## the gas-phase reaction TeH(OEt) → TeH2 + MeCHO
CCSD(T)//PBE0-D3(BJ) results
remark: not checked against measurements
298 K reaction enthalpy: 0.0 kJ mol⁻¹

## non-crystalline In–Ga–Zn oxide with [In]:[Ga]:[Zn] = 5:1:3, In atom (bonded to 6 O; 2.90 Å from the defect) at interstitial H (charge +1; as a hydroxyl; nearest metals Zn at 2.4 Å, In at 2.7 Å, In at 2.9 Å, In at 2.9 Å and In at 2.9 Å)
HSE06 on r²SCAN geometries results
remark: such values missed their lab check, which had only other elements; a learned potential made the glass; includes a lasting rearrangement of the glass
¹¹⁵In quadrupolar coupling constant C_Q: -194 MHz

## wurtzite GaN, H interstitial defect adjacent to an As atom occupying a N lattice site, charge -1, Cs symmetry, local vibrational mode: the 2nd highest of 3
PBEsol at r²SCAN's lattice results
harmonic vibrational wavenumber: 1296 cm⁻¹

## reaction Al(acac)* → Al* + acac* on Al-terminated RuAl(100), acac: acetylacetonate
optB88-vdW//rev-vdW-DF2 results
remark: the same calculation in rev-vdW-DF2 missed its lab check
reaction barrier measured from the adsorbed reactant: 1.28 eV

## low-density amorphous InGaZnO4 (5.53 g/cm³), In atom (bonded to 5 O; 3.25 Å from the defect) at an O vacancy (charge 0; the missing O was bonded to 2 In and 1 Ga; nearest metals In at 1.5 Å, In at 2.0 Å, Ga at 2.9 Å, Ga at 3.2 Å and In at 3.2 Å)
LAK on r²SCAN geometries results
remark: such values missed their lab check, which had only other elements; a learned potential made the glass
¹¹⁵In quadrupolar coupling constant C_Q: -49 MHz

## CH3C(C)CH2 adsorbed on the Ir (111) facet
optB88-vdW//rev-vdW-DF2 results
remark: the same calculation in rev-vdW-DF2 missed its lab check
formation energy relative to CH4(g) and H2(g): 2.75 eV

## amorphous SiO2 film surface with an areal OH density of 4.1/nm², (dimethylamino)dimethyl(octyl)silane adsorbed, A = 2.90 nm² per cell
optB88-vdW//r²SCAN+rVV10 results
remark: not checked against measurements; crowded by its periodic images; one patch of a glass that a learned potential made; the slab has a lower form
molecular E_ads, negative for exothermic adsorption: -1.67 eV

## reaction CH3C(CH2)C(CH3)CH3* → dmbd* + H* on Ru/Si-terminated CsCl-type RuSi(110), dmbd: 2,3-dimethylbutadiene
harmonic transition-state theory on RPBE//rev-vdW-DF2 results
log10 k_fwd (s⁻¹) at 200 °C: 7.8
log10 k_fwd (s⁻¹) at 300 °C: 8.8
log10 k_fwd (s⁻¹) at 400 °C: 9.5
log₁₀(k_−1/s⁻¹), reverse step, per site with θ = 1 for each reacting adsorbate, T = 300 °C: 9.2